Simulation summary

We ran HSE06 on an O vacancy with 2 Al in place of 2 Hf beside it near the interface of amorphous HfO2 on amorphous In2O3 (1.0 Å into the amorphous HfO2 from interface 1) (remark: one site in one model; a metastable level; this method missed its lab check) and found that its (+2/+1) charge transition level above the VBM of amorphous In₂O₃ is 1.49 eV and its (+1/0) charge transition level above the VBM of amorphous In₂O₃ is 1.05 eV.